Simulation summary

Ba₂Au₇Bi intermetallic [P4̄m2]
functional: r2SCAN
electrons per atom (filled shells, Ba 5p): 6.0
band centre from the Fermi level (filled shells, Ba 5p): -13.69 eV
electrons per atom (filled shells, Au 5d): 9.8
band centre from the Fermi level (filled shells, Au 5d): -4.18 eV
electrons per atom (filled shells, Bi 6s): 1.9
band centre from the Fermi level (filled shells, Bi 6s): -11.04 eV

anorthite (CAS2) [P1̄]
functional: r2SCAN
elastic constant (C11): 132 GPa
elastic constant (C12): 66.5 GPa
elastic constant (C13): 55.0 GPa
elastic constant (C22): 153 GPa
elastic constant (C23): 81.7 GPa
elastic constant (C33): 144 GPa

Hf4MoIr3 [I4/mmm]
functional: r2SCAN
bulk modulus: 212 GPa

Pd₅Pt₄Ga₄ intermetallic [I4/m]
functional: r2SCAN
unscreened plasma energy of free electrons: 4.48 eV
least unscreened plasma energy over polarisations: 4.42 eV
plasmonic quality −ε1/ε2 at 633 nm: 0.36
sunlight absorbed by an opaque piece: 37 %
daylight through a 10 nm film: 28 %
width of hyperbolic range: 0.00 eV

MgRhIrZn intermetallic [F4̄3m]
functional: r2SCAN
computed band gap with spin-orbit coupling: 0.00 eV

HgAsP [Cm]
functional: r²SCAN+rVV10
field gradient Vzz (As): -11.1 ×10²¹ V/m²
field gradient's asymmetry (As): 0.62
quadrupole coupling size (As): 83.7 MHz
highest NQR line (As): 44.4 MHz
field gradient Vzz (P): -4.78 ×10²¹ V/m²
field gradient's asymmetry (P): 0.60

CsK₂Pb₂Br₇ (cesium potassium lead bromide) [Imm2]
functional: r²SCAN+rVV10
quadrupole coupling size (K): 1.85 MHz
highest NQR line (K): 0.929 MHz
field gradient Vzz (Pb): -8.60 ×10²¹ V/m²
field gradient's asymmetry (Pb): 0.51

RuAsO₄ [I4₁md]
functional: r2SCAN
formation energy: -1.18 eV/atom